Simulation summary

tetragonal tantalum nitride (Ta4N5) (I4/m), Fe replacing N, lowest of the nonequivalent sites, elemental-reference or zero-vacancy-energy bounds for the rich limits, equilibrium with other compounds disregarded by optB86b-vdW on r2SCAN geometries (remark: not checked against measurements) -> dissolution energy of Fe from bulk Fe (Ta-rich) 1.11 eV, dissolution energy of Fe from bulk Fe (N-rich) 3.16 eV
cubic Ru-Ti compound RuTi (Pm-3m), interstitial C, lowest-energy site, C coordinated by 2 Ru and 4 Ti, C referenced to diamond by r2SCAN (remark: not checked against measurements) -> solution energy E_sol excluding zero-point energy 1.46 eV
an extra Rh atom in amorphous Zn2SiO4, charge -1, Fermi level at mid-gap, mean over cells' lowest sites by r2SCAN+rVV10 on r2SCAN geometries (remark: not checked against measurements; a learned potential made the glass; the glass settled further in some cells) -> dissolution energy relative to bulk Rh 3.45 eV, solution energy relative to a free Rh atom -2.33 eV
NbB2 (P6/mmm), H trapped at a vacancy of Nb, H next to 1 B, including the vacancy's formation, H taken from H2 gas, removed Nb referred to the pure element by r2SCAN (remark: not checked against measurements; the real crystal is probably full of vacancies, unlike this ideal one) -> solution energy E_sol excluding zero-point energy 2.62 eV, solution energy E_sol including zero-point energy 2.69 eV